Calculations on the ordered NiGe0.5Si0.5 (100) surface (space group Pmn2_1) (5.0 Å thick) with PBEsol yield a surface energy of 1.85 J/m².

Calculations on Al2Cu3Pt5 (space group C2/m) with PBE yield a density of states within about 0.4 eV of the Fermi level of 0.489 states/eV per atom.

Calculations on Ge_Sb in Bi2SbSe3 (space group P-3m1) (on 1 of 4 sublattice sites) with PBEsol yield a density of states within about 0.4 eV of the Fermi level of 0.504 states/eV per atom.

Calculations on the yttrium monoaluminate (11-20) surface (space group R-3c) (5.3 Å thick) with PBEsol yield a mean distance to the nearest neighbour of 1.916 Å, a distance between the film's outermost nuclei of 4.459 Å and a shortest distance between two atoms of 1.811 Å.

With r²SCAN, we obtain for the L12 Ni3Cu (111) surface (8.1 Å thick) a density of states within about 0.2 eV of the Fermi level of 1.016 states/eV per atom, a spin polarisation near the Fermi level of -75.04 % and a largest spin moment on one atom of 0.704 μB.

Calculations on In6N5P (space group P3m1) with PBEsol yield a density of states within about 0.4 eV of the Fermi level of 0.068 states/eV per atom.

With LDA, we obtain for the 2H-aluminium nitride (10-10) surface (16.3 Å thick) a calculated smallest direct gap of 2.854 eV. Experimentally, bulk AlN (2H, P63mc) has a band gap of 6.05 eV (direct).

Calculations on the In3AsSb2 (010) surface (space group Imm2) (6.9 Å thick) with PBE+D3 yield an ionization potential of 4.68 eV.

With r2SCAN+rVV10, we obtain for the BiGaNiIr (100) surface (space group Pmn2_1) (7.8 Å thick) (remark: doubtful: it includes the strain energy of another functional's geometry) a surface energy of 1.20 J/m².

With PBEsol, we obtain for the RhIr3 (010) surface (space group C2/m) (6.8 Å thick) a surface energy of 3.25 J/m².

With LDA, we obtain for Hg_Ga in AlGaO3 (space group R-3) (on 1 of 8 sublattice sites) a net spin moment of the cell of 1 μB and a largest spin moment on one atom of 0.182 μB.

Calculations on ordered InP0.5Sb0.5 (space group R-3m) with PBEsol+SOC yield a density of states within about 0.2 eV of the Fermi level of 0.463 states/eV per atom and a mean Fermi velocity of 7.899 10⁵ m/s.

Calculations on Sr2OS (space group R-3m) with PBE (remark: doubtful: it includes the strain energy of another functional's geometry) yield an energy of formation of -2.32 eV per atom.

Calculations on Sb_Ti in ordered Hf0.5Ti0.5O2 (space group Pmn2_1) (on 1 of 4 sublattice sites) with PBE (remark: doubtful: it includes the strain energy of another functional's geometry) yield a substitution energy of 6.27 eV.

Calculations on ordered Al0.25Ga0.75Sb (space group P-43m) with PBE+D3(BJ) yield a volume of 28.9 Å³ per atom.

With r2SCAN+D3(BJ), we obtain for 1T-titanium(IV) selenide an energy of formation of -1.31 eV per atom.

With HSE06@PBE, we obtain for V_C^0 (next to 2 Ge and 1 Sn) in a sheet of ordered Sn0.5Ge0.5C (32-atom host supercell) (remark: doubtful) a calculated widest gap near the Fermi level of 0.957 eV.

With r²SCAN, we obtain for the 2H-aluminum monophosphide (10-10) surface (10.0 Å thick) an electron affinity of 3.75 eV.

With r²SCAN, we obtain for the Hf3CN2 (110) surface (space group I4/mmm) (9.2 Å thick) a work function of 2.40 eV.

With PBEsol, we obtain for the (001) surface of RuSe2 (space group Pa-3) (8.9 Å film) an electron affinity of 4.38 eV.

Calculations on Cu_i^0 in γ-indium sesquiselenide (space group P6_1) (30-atom host supercell) with PBEsol yield a calculated widest gap near the Fermi level of 0.383 eV and a calculated gap between filled and empty levels of 0.000 eV. In experiments on undoped In2Se3 (γ, P61), the band gap is 1.81 eV.

Calculations on F_O (next to 1 Hf and 2 Sn) in SnHfO4 (space group Cmmm) (on 1 of 16 sublattice sites) with r²SCAN (remark: doubtful: it includes the strain energy of another functional's geometry) yield a substitution energy of 0.91 eV.

Calculations on the GaInAsSb (11-20) surface (space group P3m1) (8.7 Å thick) with PBE yield an electron affinity of 3.96 eV.

Calculations on a freestanding sheet of α-tin(II) oxide (5L) with PBE+D3(BJ) yield an electron affinity of 3.98 eV. In experiments on SnO (P4/nmm), the electron affinity is 3.8 eV (printed film about 4 nm thick, UPS).

Calculations on the nickel monosilicide (010) surface (space group Pmmn) (4.9 Å thick) with r2SCAN+rVV10 yield a density of states within about 0.2 eV of the Fermi level of 0.514 states/eV per atom.

Calculations on As_Ni^0 in nickeline (nickel monoarsenide) (supercell size: 32 atoms, chemical potential limit: Ni-rich) with PBEsol yield a defect formation energy of 2.83 eV.

Calculations on the (10-10) surface of wurtzite MgTe (space group P63mc) (7.9 Å film) with LAK yield an electron affinity of 2.92 eV.

Calculations on the GeSi2N4 (010) surface (space group P2_1/m) (5.9 Å thick) with PBE0@PBE yield an electron affinity of 3.71 eV.

With r2SCANh, we obtain for Zn6Se2STe3 (space group P31m) (remark: doubtful: it includes the strain energy of another functional's geometry) an energy of mixing from Zn2SeTe and Zn2STe in the P3m1 structure of -1.374 meV/atom.

With LDA, we obtain for a (001) film of NiO (about 10 Å thick) (remark: doubtful) a work function of 5.04 eV.

Calculations on Ge5Si7 (space group R3) with PBEsol yield a lattice constant a of 6.753 Å and a lattice constant c of 19.31 Å.

Calculations on Bi_Zr (site 1 of 2) in a sheet of Zr2N2ClBr (on 1 of 8 sublattice sites) with r²SCAN yield a largest spin moment on one atom of 0.100 μB.